{"compound": "As_In near the HfO2/In-terminated InAs(001) interface", "system": "at a depth of 0.9 Å in InAs from interface 2 with HfO2, bottom InAs(001) face with cation termination, site with bonds to 2 As and 2 O", "method": "HSE", "remark": "one site in one model; one charge is only metastable; this method missed its lab check; includes rebonding", "vertical level above valence band of InAs (charge +1 to +2) [eV]": 0.09, "relaxation energy after the vertical transition (charge +1 to +2) [eV]": 0.71, "mass-weighted displacement ΔQ between the charge states (+2/+1) [amu^½ Å]": 6.9}